According to GW (G₀W₀@HSE06), cesium rubidium lithium sulfide (CsRbLi2S2) [P4mm] has a calculated band gap of 4.7 eV.

At the HSE06 level, intermetallic TaIrRhAl [I-4m2] shows a calculated band gap of 0.0 eV.

At the HISS level, Pb3Sn2S3Se2 [R-3m] shows a calculated band gap of 0.4 eV.

At the B1WC level, Zn3Be3S5Se [P3m1] (-1% (0001) biaxial strain) shows a calculated band gap of 2.9 eV.

At the HSE06 level, Sr2Rh3Zn [R-3m] shows a calculated band gap of 0.0 eV.

At the PBEsol level, MgCd2Sb2 [P-3m1] (on the lattice of MgCd2As2) shows a calculated band gap of 0.0 eV.

At the SCAN level, strontium iridium arsenide (SrIr2As2) [I4/mmm] shows a calculated band gap of 0.0 eV.

According to r2SCAN, intermetallic HfTiMoNi [P4mm] has a calculated band gap of 0.0 eV.

At the r2SCAN level, B3 BeS shows a calculated band gap of 3.6 eV. As measured, it has a band gap of 5.5 eV.

At the WC level, HfGeP [P4/nmm] shows a calculated band gap of 0.0 eV.

According to TASK, stannite Cu2HgGeS4 [I-42m] has a calculated band gap of 0.7 eV. Experimentally, Cu2HgGeS4 (high-temperature orthorhombic, Pmn21) has a band gap of 1.6 eV.

According to HSE06, cesium zinc tin telluride (Cs2ZnSnTe4) [I-42m] has a calculated band gap of 1.7 eV.

At the M06 level, Ag4Li4SeS3 [Cm] shows a calculated band gap of 2.7 eV.

At the MN15 level, intermetallic KRb3Sr4Bi4 [I4mm] (+3.6% (001) biaxial strain, out-of-plane dimension fixed) shows a calculated band gap of 1.7 eV.

According to HSE06, SnZnCu2S3Se [P1] (uniaxially strained by +2% along [010], zero transverse strain) has a calculated band gap of 1.1 eV.

According to HSE06+D3(BJ), stibnite Sb2S3 [Pnma] (+1.5% (001) biaxial strain) has a calculated band gap of 1.8 eV. As measured, unstrained Sb2S3 (antimonite, Pnma) has a band gap of 1.7 eV.